First-principles data

Compound	Symmetry	Case	Theory	Remark	Result
a-InGaZnO (In:Ga:Zn = 1:1:2)	-	Zn atom (bonded to 4 O at 1.96 to 2.08 Å), undefected host, quenched structure no. 1	r²SCAN	such values missed their lab check; a learned potential made the glass	quadrupole coupling C_Q of ⁶⁷Zn -13.3 MHz; field-gradient asymmetry η 0.67
substitutional Sn at the Rh site 0.2 Å below the Al/Rh-terminated RhAl(110) surface	-	off-site relaxation of Sn	rev-vdW-DF2	-	height of Sn above the clean surface's top atoms 0.86 Å; displacement of Sn from the lattice site 1.05 Å; distance from Sn to the nearest Al 2.85 Å; distance from Sn to the nearest Rh 2.99 Å; Bader charge of Sn -0.27 e; largest displacement of a host atom 0.18 Å
zircon-type hafnium silicate	-	oxygen monovacancy (V(O)), charge -1, spin 1/2, about Cs symmetry, nucleus: Si with 3 O at 1.69 Å, 2.91 Å from the atom with the most spin	DD-PBE0 on HSE06 geometries	this charge is never the stable one; the isotropic part lacks core polarization	isotropic ²⁹Si hyperfine coupling a -1.69 MHz; axial ²⁹Si hyperfine coupling b (A∥ = a + 2b) -7.64 MHz
β-Si3N4(0001) with 6.0 NH2 and 6.0 NH per nm²	-	band of the rock of NH2 bonded to Si (2 modes per cell) at the reacting site before the step N-H* + SiMe2(NMe2)2 → N-SiMe2(NMe2)* + HNMe2, 1.5 nm² cell	r2SCAN+rVV10	such values missed their lab check in r2SCAN+rVV10; less sure, as it couples to atoms that were held	harmonic wavenumber of the band's lowest mode 875 cm-1; harmonic wavenumber of the band's highest mode 896 cm-1; harmonic wavenumber (as seen by a field normal to the surface) 894 cm-1; harmonic wavenumber (as seen by a field parallel to the surface) 879 cm-1
amorphous InGaZnO₄ with 6.9 × 10¹⁴ OH groups/cm²	-	reaction O-H* + SnMe4 → O-SnMe3* + CH4 (first ligand exchange), A_cell = 1.16 nm²	transition-state theory on r2SCAN+rVV10	this method missed its lab check on barriers; one patch of a glass that a learned potential made	log10 of the rate constant of crossing the barrier in s⁻¹ (from the adsorbed state, 100 °C) -1.2; log10 of the rate constant of crossing the barrier in s⁻¹ (from the adsorbed state, 200 °C) 1.7; log10 of the rate constant of crossing the barrier in s⁻¹ (from the adsorbed state, 300 °C) 3.6; log10 of the rate constant of crossing the barrier in s⁻¹ (from the adsorbed state, 400 °C) 4.9
freestanding anatase (I41/amd) TiO₂ (001) slab with 2 cation layers	-	clean surface	r2SCAN+rVV10	not checked against measurements	mean bond length of O bound to 2 cations (at the surface) 1.98 Å; mean Bader charge of O bound to 2 cations (at the surface) -1.08 e; mean bond length of O bound to 3 cations (at the surface) 1.93 Å; mean Bader charge of O bound to 3 cations (at the surface) -1.18 e
Cl_O defect in a-In-Ga-Zn-O with a cation ratio of In:Ga:Zn = 3:2:1	-	nearest neighbors of the original O atom: Ga (1.89 Å), Zn (1.94 Å), In (2.18 Å), In (2.49 Å), E_F = E_C, vs. ½Cl₂ and ½O₂	r²SCAN	a learned potential made the glass; not checked against measurements; one site in one model; in a larger cell the conduction band may take its electrons	formation energy (charge -1) 4.76 eV
unsupported 5-cation-layer HfO₂ (-111) slab cleaved from the monoclinic P21/c phase	-	2 Cl in place of one O, substitution density 1 per 44 Å² on each surface	r2SCAN+rVV10	not checked against measurements	surface energy (mean of both faces, relative to the crystal and free HCl and H2O at 0 K) 0.68 J/m²; energy relative to the bulk monoclinic (P21/c) phase and free HCl and H2O at 0 K 185.1 meV per cation; energy change from the bare film (per O replaced by 2 Cl, taking up HCl and giving off H2O, negative if favorable) -2.240 eV; magnitude of the difference between its faces' vacuum levels 0.00 eV; change in ionisation energy from the bare film (from the bulk band edge, mean of both faces) 0.77 eV
m-zirconia	-	aluminum–fluorine defect pair (Al(Zr)–Fᵢ), charge -2, on the O site with 3 Zr at 2.05 to 2.16 Å, atom: O with 1 Al at 1.83 Å, 2 Zr at 2.07 to 2.09 Å and 1 F at 2.39 Å, 1.8 Å from the defect	HSE06 ΔSCF on r2SCAN geometries	such values missed their lab check	core-level O 1s binding-energy shift (relative to the same site in the perfect crystal) -0.34 eV; core-level O 1s binding-energy shift (relative to the mean over O's sites in the perfect crystal) -0.59 eV
gaseous GaMe2(NH2)	-	name: amidodimethylgallium	ωB97M-V//ωB97X-D3(BJ)	not checked against measurements; the ion is at best metastable	adiabatic electron affinity -0.35 eV; anion vertical detachment energy 0.40 eV
amorphous In-Ga oxide (In:Ga = 1:1)	-	O atom (bonded to 1 In and 2 Ga at 1.81 to 2.34 Å), defect-free, quenched sample 4	HSE06 on r2SCAN geometries	such values missed their lab check; a learned potential made the glass	quadrupole coupling C_Q of ¹⁷O 5.88 MHz
the reaction cyclo[CCCHCHCH]* → CCHCHCHC* on Al/Co-terminated CoAl(110)	-	-	RPBE//rev-vdW-DF2	not checked against measurements	reaction energy (each species adsorbed separately) -1.21 eV
lithium–tungsten neutral-atom pair in isolation	-	lowest-energy electronic solution found, classical scattering integral over the repulsive part of the pair potential, energy as E_CM	scalar-relativistic r2SCAN	not checked against measurements	momentum-transfer cross section (at 100 eV) 2.10 Å²; momentum-transfer cross section (at 300 eV) 1.14 Å²; momentum-transfer cross section (at 1000 eV) 0.516 Å²; momentum-transfer cross section (at 3000 eV) 0.218 Å²
the gas-phase ligand exchange InCl3 + AlH3 → InHCl2 + AlH2Cl	-	-	collision theory for hard spheres 5 Å across	not checked against measurements; no saddle was found, and the real rate may be far lower; the pair may be trapped as a complex	log10 of an upper bound on the rate constant in cm³ molecule⁻¹ s⁻¹ (100 °C, high-pressure limit) -9.4; log10 of an upper bound on the rate constant in cm³ molecule⁻¹ s⁻¹ (200 °C, high-pressure limit) -9.3; log10 of an upper bound on the rate constant in cm³ molecule⁻¹ s⁻¹ (300 °C, high-pressure limit) -9.3; log10 of an upper bound on the rate constant in cm³ molecule⁻¹ s⁻¹ (400 °C, high-pressure limit) -9.2
tetragonal titanium aluminide	P4/mmm, No. 123	free-standing 0.76 nm diameter [110] nanowire, indices of the four-atom cell, 8 atoms per repeat, as Al4Ti4	r²SCAN	-	share of the bulk's bonds lost in the ideal cut (bonds of up to 3.37 Å) 33 %; share of undercoordinated atoms in the ideal cut 88 %
hexagonal Ni1 P1 Y1	P6₃/mmc, No. 194	crystal structure from r2SCAN	PBEsol	-	mean Fermi velocity 4.21 ×10⁵ m/s